First-principles data

At the RPBE//r²SCAN+rVV10 level, the etch reaction AlF3(s) + HCOOH(g) → AlF2(HCOO)(g) + HF(g) of bulk AlF$_{3}$ crystal [R-3c] (remark: only r2SCAN+rVV10 has a lab check's verdict) shows an overall ΔE per removed atom of 1.64 eV.